| compound | functional | best power factor with electrons, as a mean over directions, by a model fitted to full matrix elements [μW/(cm K²)] |
|---|---|---|
| orthorhombic neodymium gallate | a model fitted to full electron-phonon transport (PBEsol, on bands fitted to HSE06's) | 3.6 |